Computed values

Li₇TaO₆ in P1, No. 1, element: Li, temperature: 600, vacancies: 0 by PET-MAD, by classical dynamics → log10 of Li's tracer diffusion coefficient (or its upper limit) at 600 K in the perfect crystal, in dynamics under a universal potential -6.41 cm²/s, log10 of Li's ionic conductivity (or its upper limit) at 600 K in the perfect crystal, in dynamics under a universal potential -0.91 S/cm, activation energy of Li's diffusion in the perfect crystal, in dynamics under a universal potential 0.41 eV